DFT results

We ran SevenNet-l3i5 (machine-learned potential) on ordered W0.5Mo0.5O3 in P2_1 (ε_[100] = +2%, uniaxial) and found that its energy relative to the unstrained cell is 1.719 meV/atom and its uniaxial stress, positive in tension is 1.823 GPa.

When Hf2SiN4 in Fd-3m is calculated with PET-MAD-S 1.6 (machine-learned potential), the volume is 11.4 Å³/atom.